1. CdSbS<sub>2</sub>Cl (C2/m, No. 12): HSE06 calculated direct band gap 2.355 eV, G<sub>VRH</sub> 16.89 GPa, Young's modulus (Voigt–Reuss–Hill average) 41.77 GPa, VRH Poisson's ratio 0.237, longitudinal acoustic velocity (polycrystalline average) 3.301 km s⁻¹, transverse elastic wave velocity in the polycrystal 1.939 km s⁻¹
2. TlGaSSe (P3m1, No. 156): B1WC calculated direct band gap 0.992 eV